Computed values

We ran DFT-r2SCAN on neutral antisite vanadium on the palladium sublattice (site 3 of 5) in tetragonal CrPd14V [P4/mmm] (32 atoms per supercell) and found that its DOS near EF (about ±0.4 eV) is 1.069 states/eV per atom, its spin polarisation of the electronic states near the Fermi level is 34.72 %, its total spin magnetic moment of the cell is 9.971 μ_B and its maximum site-projected spin moment is 3.392 μ_B.
We ran DFT-PBEsol on a neutral C(i) center in trigonal CHf6N2 [P-31m] (27 atoms per supercell) and found that its DOS near EF (about ±0.4 eV) is 0.555 states/eV per atom.
We ran rev-vdW-DF2 on orthorhombic Ba2CuO3 [Immm] and found that its DOS near EF (about ±0.4 eV) is 0.127 states/eV per atom.
When a neutral In vacancy (site 4 of 5) in MgLa3In12 [P4/mmm] (32-atom cell) is calculated with r2SCAN+D3(BJ)-ATM, the DOS near EF (about ±0.4 eV) is 0.447 states/eV per atom.
When MgCu4Sn [F-43m] is calculated with DFT-PBEsol, the DOS near EF (about ±0.4 eV) is 0.209 states/eV per atom.
When a C(N) center (site 3 of 5) in monoclinic AlAsGa5N5 [Cm] (1 in every 15 substituted) is calculated with DFT-PBEsol, the DOS near EF (about ±0.4 eV) is 0.027 states/eV per atom.
We ran DFT-HSE06 on a neutral Pd(i) center in trigonal Ga2La2NiPd3 [P3m1] (32 atoms per supercell) (remark: doubtful: a label or description may not fit the structure that was computed) and found that its DOS near EF (about ±0.4 eV) is 0.470 states/eV per atom.
We ran BEEF-vdW on trigonal C3N3NbTi5 [P3m1] and found that its DOS near EF (about ±0.4 eV) is 0.353 states/eV per atom.
When a neutral Pt-on-As antisite in Pt5TlAs [P4/mmm] (28-atom cell) is calculated with MGGAC, the DOS near EF (about ±0.4 eV) is 0.504 states/eV per atom.
We ran rVV10 on monoclinic ordered Hf0.5Zr0.5SeTe [Pm] and found that its DOS near EF (about ±0.4 eV) is 0.227 states/eV per atom.
We ran DFT-r2SCAN on a neutral Va(O) center (next to 3 Cu and 1 Mg) in orthorhombic Cu2MgO4 [Imma] (28 atoms per supercell) (remark: doubtful) and found that its DOS near EF (about ±0.4 eV) is 0.382 states/eV per atom, its spin polarisation of the electronic states near the Fermi level is -69.22 %, its total spin magnetic moment of the cell is 2.027 μ_B and its maximum site-projected spin moment is 0.785 μ_B.
When hexagonal PdTe is calculated with DFT-HSE06, the DOS near EF (about ±0.4 eV) is 0.413 states/eV per atom.
We ran DFT-r2SCAN on hexagonal GdPd2Si3 [P6/mmm] and found that its DOS near EF (about ±0.4 eV) is 0.368 states/eV per atom, its spin polarisation of the electronic states near the Fermi level is -1.30 %, its Hill shear modulus is 37.52 GPa, its Hill Young's modulus EH is 103.1 GPa, its elastic stiffness constant C11 is 181.9 GPa and its elastic stiffness constant C12 is 122.5 GPa.
We ran optB88-vdW on a neutral Ba vacancy in BaPd4SnP2 [P4/mmm] (32-atom cell) and found that its DOS near EF (about ±0.4 eV) is 0.581 states/eV per atom.
We ran rev-vdW-DF2 on rhombohedral PS2Zr2 [R-3m] and found that its DOS near EF (about ±0.4 eV) is 0.347 states/eV per atom.
When a neutral Cu(Al) center in hexagonal AlCu3La2 [P6_3/mmc] (36 atoms per supercell) is calculated with DFT-PBEsol, the DOS near EF (about ±0.4 eV) is 0.562 states/eV per atom.
We ran MGGAC on Fe2TlSe2 [I4/mmm] and found that its DOS near EF (about ±0.4 eV) is 0.548 states/eV per atom, its spin polarisation of the electronic states near the Fermi level is -91.29 % and its maximum site-projected spin moment is 3.290 μ_B.
We ran DFT-HSE06 on a neutral Ir vacancy (4-fold site) in ScIr6Si4 [P-6m2] (33-atom cell) and found that its DOS near EF (about ±0.4 eV) is 0.220 states/eV per atom.
We ran DFT-PBEsol on Mg substituting for In in SrAu2In [R-3m] (1 in 8) and found that its DOS near EF (about ±0.4 eV) is 0.461 states/eV per atom.
We ran DFT (LDA) on tetragonal CaFeMnSi2 [I-4m2] and found that its DOS near EF (about ±0.4 eV) is 0.659 states/eV per atom, its spin polarisation of the electronic states near the Fermi level is -28.01 % and its maximum site-projected spin moment is 2.066 μ_B.
We ran DFT-r2SCAN on tetragonal Al4CoCu2Ru [P4mm] and found that its DOS near EF (about ±0.4 eV) is 0.271 states/eV per atom, its spin polarisation of the electronic states near the Fermi level is 3.55 % and its maximum site-projected spin moment is 0.688 μ_B.
When a substitutional vanadium impurity at the lead site (site 2 of 2) in rhombohedral NiO6Pb2Pt [R3] (1 in every 6 substituted) is calculated with DFT-PBEsol (remark: not the ground state; doubtful: two programs disagree under PBEsol), the DOS near EF (about ±0.4 eV) is 0.400 states/eV per atom, the spin polarisation of the electronic states near the Fermi level is -17.27 %, the total spin magnetic moment of the cell is 4.396 μ_B and the maximum site-projected spin moment is 1.404 μ_B.
When a Sb(W) center (site 2 of 2) in trigonal ordered WVS2.5Se1.5 [P3m1] (1 in every 6 substituted) is calculated with r2SCAN+D3(BJ), the DOS near EF (about ±0.4 eV) is 0.264 states/eV per atom, the spin polarisation of the electronic states near the Fermi level is -12.86 %, the total spin magnetic moment of the cell is 5.969 μ_B and the maximum site-projected spin moment is 1.063 μ_B.
We ran optB88-vdW on ZrTaS2Te2 [P3m1] and found that its DOS near EF (about ±0.4 eV) is 0.489 states/eV per atom.
We ran rev-vdW-DF2 on a neutral N(i) center in orthorhombic LaTe4Y3 [Cmmm] (48 atoms per supercell) and found that its DOS near EF (about ±0.4 eV) is 0.568 states/eV per atom.
We ran rev-vdW-DF2 on Sr3CaPd4Cu2Ge6 [Cm] and found that its DOS near EF (about ±0.4 eV) is 0.535 states/eV per atom.
When a neutral Va(Sc) center in cubic Al2LaSc [Fm-3m] (32 atoms per supercell) is calculated with r2SCAN+SOC, the DOS near EF (about ±0.4 eV) is 0.484 states/eV per atom.
When a neutral H(i) center in tetragonal Ca2Ge4NbPt3 [P-4m2] (30 atoms per supercell) is calculated with optB88-vdW, the DOS near EF (about ±0.4 eV) is 0.469 states/eV per atom.
When tetragonal K2NbO6Ti [P4mm] is calculated with DFT-r2SCAN (remark: doubtful), the DOS near EF (about ±0.4 eV) is 0.339 states/eV per atom.
When Nb12CuPb3 [Fm-3] is calculated with DFT-PBEsol, the DOS near EF (about ±0.4 eV) is 1.233 states/eV per atom and the mixing enthalpy with respect to Pm-3n Nb3Cu and Pm-3n Nb3Pb is 28.60 meV/atom.
When a neutral Va(Mn) center in cubic GdMn3O12V4 [Im-3] (40 atoms per supercell) is calculated with DFT-PBEsol, the DOS near EF (about ±0.4 eV) is 0.556 states/eV per atom, the spin polarisation of the electronic states near the Fermi level is 20.55 %, the total spin magnetic moment of the cell is 46.21 μ_B and the maximum site-projected spin moment is 6.936 μ_B.
We ran r2SCAN+D3(BJ) on a neutral Bi(Se) center in rhombohedral Bi4SSe2 [R-3m] (28 atoms per supercell) and found that its DOS near EF (about ±0.4 eV) is 0.198 states/eV per atom.